Calculated properties

amorphous In-Ga oxide (In:Ga = 1:5), H atom (of a hydroxyl; nearest O at 0.999 and 1.73 Å; its O has Ga at 1.91 Å (which has 4 O), Ga at 1.97 Å (5 O)) at interstitial H (charge +1; as a hydroxyl; nearest metals Ga at 2.3 Å, Ga at 2.4 Å, Ga at 2.5 Å, In at 3.1 Å and In at 3.2 Å) / HSE06 on r2SCAN geometries (remark: such values missed their lab check, which had only other elements; a learned potential made the glass) / quadrupolar coupling C_Q(²H) 0.197 MHz / η$_Q$ 0.07
amorphous In-Ga-Zn-O (In:Ga:Zn = 1:3:6), H atom (neighbours Ga at 1.78 Å (which has 3 O), Zn at 1.88 Å (3 O), Zn at 1.95 Å (3 O); nearest O at 2.68 and 2.73 Å) at an O vacancy holding one H (charge -1; as H on metal; the missing O was bonded to 1 Ga and 3 Zn; nearest metals Ga at 1.8 Å, Zn at 1.9 Å, Zn at 2.2 Å, Zn at 2.6 Å and Zn at 3.3 Å) / HSE06 on r2SCAN geometries (remark: such values missed their lab check, which had only other elements; a learned potential made the glass; metals trap two of the electrons, and in HSE06 such forms are almost never as stable as charge +1; the sign means little, as η is near 1) / quadrupolar coupling C_Q(²H) -0.030 MHz / η$_Q$ 0.90